First-principles data

C on O's site with added F near the interface of amorphous SiO2 on amorphous InGaZnO4 (4.0 Å into the amorphous InGaZnO4 from interface 1) was studied in HISS (remark: one site in one model; shallow levels aren't counted; includes a wider rearrangement of the stack), where its stable charge state q for any E_F in the a-InGaZnO4 gap equals 5 e.
Within r2SCAN, an O atom (bonded to 1 In, 2 Ga and 1 Zn; 2.51 Å from the defect) at an O vacancy (charge +2; the missing O was bonded to 2 In, 1 Ga and 1 Zn; nearest metals In at 2.3 Å, Zn at 2.3 Å, In at 2.9 Å, Ga at 2.9 Å and Ga at 3.4 Å) in amorphous In-Ga-Zn-O (In:Ga:Zn = 2:3:1) (remark: such values missed their lab check; a learned potential made the glass) is found to have a C_Q (e²qQ/h) of ¹⁷O of 2.11 MHz and an EFG tensor asymmetry of 0.68.
Within r²SCAN ΔSCF on r²SCAN+rVV10 geometries, an Al atom (in C2H6AlO; bonded to O and C, and to 2 O of the surface) of the adsorbed product of the step O-AlMe2* + N2O → O-AlMe(OMe)* + N2 (earlier: AlMe3 monomer binds at O-H and loses Me as CH4) on α-cristobalite SiO2(101) with 4.9 single silanols per nm² (coverage 0.61 per nm²) (remark: not checked against measurements; the product may have lower forms) is found to have an Al 2p3/2 CLS (ref. Al bonded to 3 C in TMAl gas) of 0.21 eV, an initial-state effect on the Al 2p3/2 CLBE shift, referenced to Al bonded to 3 C in AlMe3 vapor of 0.77 eV and a ΔE_FS, final-state Al 2p3/2 shift relative to Al with 3 C neighbours in free trimethylaluminium of -0.56 eV.
Within r2SCAN, an O atom (bonded to 4 In; to 3 In without the defect; 2.92 Å from the defect) at an O vacancy (charge +2; the missing O was bonded to 2 In, 1 Ga and 1 Zn; nearest metals Ga at 2.0 Å, In at 2.1 Å, Zn at 2.2 Å, In at 2.2 Å and In at 3.4 Å) in amorphous In-Ga-Zn-O (In:Ga:Zn = 3:2:1) (remark: not checked against measurements; a learned potential made the glass; without the cell's charged background, about 0.2 eV higher per unit of positive charge; with the core hole its sign may differ) is found to have an initial-state O 1s core-level binding energy shift relative to the O average in the defect-free film of 0.02 eV and a defect-induced initial-state shift in the O 1s binding energy of the same atom of 0.05 eV.
Within r²SCAN+rVV10, dicobalt hexacarbonyl tert-butylacetylene adsorbed on bare Cu2O(111) (molecular adsorption, coverage 0.81 nm⁻²) (remark: partly dissociated, with a bond stretched by over 18%; the surface is metastable, as it has a lower form; a bond of the surface opens) is found to have a shortest Co_ads–Cu_surf bond distance of 2.45 angstrom, a shortest C_ads–Cu_surf bond distance of 1.99 angstrom, a shortest O_ads–Cu_surf bond distance of 1.88 angstrom, a shortest C_ads–O_surf bond distance of 1.36 angstrom, a largest adsorption-induced change in Co-C bond length of 0.940 angstrom and a largest Co-Co bond length change, adsorbed minus free molecule of 0.169 angstrom.
Within DD-r²SCAN, the H_i defect in fluorite calcium fluoride (spin magnetic moments of 0 and 1 μB in charge states +1 and 0, respectively) (remark: one charge is never the lowest (negative U); one vibration describes it poorly; the carrier changes its orbital on the way; from an extrapolated curve; such barriers missed their lab check, and real ones can be far lower) is found to have an E_b (Marcus), electron capture, q = +1 of 0.27 eV.
Au on Mo's site in MoN (space group Pnma) (rich limits set by the pure elements or spontaneous vacancies, ignoring other compounds) was studied in optB86b-vdW on r²SCAN geometries (remark: not checked against measurements; the perfect host can distort, which makes this less sure), where its dissolution energy of Au from bulk Au (Mo-rich) equals 4.84 eV and its dissolution energy of Au from bulk Au (N-rich) equals 3.77 eV.
The reaction O-H* + ZrBr4 → O-ZrBr3* + HBr (first ligand exchange) on monoclinic ZrO2(-111) ALD starting surface with 4.5 bridging hydroxyls (OH) per nm² (surface cell area 1.33 nm²) was studied in r²SCAN+rVV10 (remark: not checked against measurements), where its ΔE_ads before reaction (negative if bound) equals -3.12 eV, its E_rxn (separated products vs. separated reactants) equals -1.94 eV, its product-complex energy relative to the separated reactants (products adsorbed, not yet desorbed) equals -2.66 eV and its desorption energy E_des (gaseous product) equals 0.73 eV.
Within PBEsol on HSE06 geometries, W on Hf's site next to interstitial O in HfZrO4 (space group Pc) (polar orthorhombic phase, Hf and Zr in alternate (001) planes, charge -2, spin 1, about C1 symmetry, nucleus: Hf with 8 O at 2.07 to 2.35 Å, 3.5 Å from the atom with the most spin) (remark: hardly checked against measurements for such a metal; the isotropic part lacks core polarization) is found to have an isotropic hyperfine coupling constant of ¹⁷⁷Hf of 11.9 MHz and a ¹⁷⁷Hf anisotropic hyperfine parameter b (A∥ = a + 2b) of 0.59 MHz.
(001)-oriented anatase-phase TiO2 with HCl adsorbed on its previously bare surface at an areal density of 5.5 nm⁻² (surface unit cell of 1.28 nm²) was studied in r²SCAN+rVV10 (remark: a rebuilt layer, which a real surface needn't reach; the starting surface has a lower form), where its mean Bader charge of added Cl bonded to 1 Ti equals -0.64 e and its mean Cl-Ti bond length for added chlorine bonded to 1 Ti equals 2.400 angstrom.
A Cl atom (bonded to W) of intact adsorbed WCl5 on clean Cu(111) (adsorbed at a surface density of 1.14 × 10¹⁴ per cm²) was studied in RPBE ΔSCF on r²SCAN+rVV10 geometries (remark: its lab check passed, but had no case like this; may be in another magnetic state; a charge-transfer final state, so the main line may lie higher), where its Cl 2p3/2 BE (vs. E_F, one-point calibration to experiment) equals 197.36 eV.
Ni2Si (amorphous) (liquid-quenched, initial magnetic moments all aligned) was studied in PBEsol (remark: a learned potential made the glass), where its mean local moment magnitude equals 0.00 μ_B and its largest magnitude of a site magnetic moment equals 0.00 μ_B.